methylated amorphous SiO2 (a model of SiOCH), with 2.8 Si-CH3 and 1.4 OH per nm², carrying the product of O-H* + Ru(dmbd)(CO)3 → O-Ru(CO)3(dmbd·H)*, reaction Ru(CO)3(dmbd·H)* + H2 → Ru(CO)2(dmbd·H)(H2)* + CO, 1.45 nm² cell by HSE06-D3(BJ)//r²SCAN+rVV10 (remark: not checked against measurements; one patch of a glass that a learned potential made; the ligand could probably leave far faster unaided; the saddle may be that of another motion; the slab may have a lower form) -> reaction barrier from the adsorbed state 1.33 eV, apparent barrier (transition state vs. separated reactants) 1.24 eV
otherwise clean Si(001)-2×1, with one Ge atom in the nearest like top site that isn't bonded to the site, reaction PH2* → PH* + H* (decomposition of an adsorbed fragment; the group's H moves to a surface Si atom that is two bonds from its site, and its P atom bonds to a surface Ge atom that is two bonds from its site) at the two atoms of one dimer (Si-PH2 and Si-H), 2.36 nm² cell by HSE06-D3(BJ)//r²SCAN+rVV10 (remark: r2SCAN+rVV10 missed its lab check on barriers; a bare dimer is flat rather than buckled in some state; a spin crossing wasn't calculated) -> Ea 1.03 eV
non-crystalline Si3N4 with areal densities of 4.3 F and 4.3 NH per square nanometre, reaction N-H* + MoF6 → N-MoF5* + HF, 1.16 nm² cell by optB88-vdW//r²SCAN+rVV10 (remark: r2SCAN+rVV10 missed its lab check on barriers; its edge-sharing tetrahedra may be unusually reactive; one patch of a glass that a learned potential made; the slab has a lower form) -> reaction barrier from the adsorbed state 0.97 eV, apparent barrier (transition state vs. separated reactants) 0.50 eV
Si(100)-(2×1):H with one H on each dimer atom, etch step (*Si)2SiF2 + HF(g) + HF(g) → (*Si)SiF3 + *SiH + HF(g) (HF breaking the Si-Si back bond, with a second HF as the proton's relay; once the site has reacted with 1 HF), 1.18 nm² cell by HSE06-D3(BJ)//r²SCAN+rVV10 (remark: r2SCAN+rVV10 missed its lab check on barriers; other bonds change too) -> energy barrier from the adsorbed state 1.81 eV, energy of the transition state relative to the isolated reactants 1.21 eV, ETS − E_products(ads) 2.49 eV